Formula, Symmetry, System, Method, Remark, Mean atomic volume [A^3/atom]
InLiO6V2, P4/mmm, -, DFT-PBEsol, -, 10.5
ordered In0.5Ga0.5S, P-6m2, +2.25% biaxial strain in the (0001) plane, PET-OMat-S+D3(BJ) (machine-learned potential), -, 24.6
ordered Sn0.0625Ge0.5625Si0.375, P3m1, +1.2% biaxial strain in the (0001) plane, DFT-PBE, -, 23.6
AlCV2 MAX phase, -, +1% biaxial strain in the (0001) plane, DFT (r2SCAN), -, 12.0
Bi2TaNbO8, Pm, +3% uniaxial strain along [100], PET-OMAD-S (machine-learned potential), -, 14.2
MoN2Ta, P-6m2, at 6 GPa, DFT-PBEsol, -, 10.1
GeHf2O8Ti, Cm, -, DFT (r2SCAN), -, 12.9
B2 AlCo, -, -, AM05, -, 11.2
Co2FeMn, Imm2, +1.2% biaxial strain in the (001) plane, PET-OMat-S (machine-learned potential), -, 11.9
ordered Ge0.125Si0.875, Cm, at 1 GPa, PET-MAD-S 1.6 (machine-learned potential), -, 20.2
BiSbTe3, C2/m, -, PBE+D3(BJ), -, 31.5
GeNi5PdSi5, Pmm2, -, MACE-MPA-0 (machine-learned potential), doubtful, 12.3
Al2BInP4, P3m1, +1.5% uniaxial strain along [0001], DFT-PBEsol, -, 19.5
IrRu3, P-3m1, +1% biaxial strain in the (11-20) plane, PET-OMat-S (machine-learned potential), -, 14.2
CuAu-ordered In0.5Ga0.5Sb, P-4m2, -, DFT-PBEsol, -, 31.6
B2NP, R-3m, -, BLYP, -, 8.2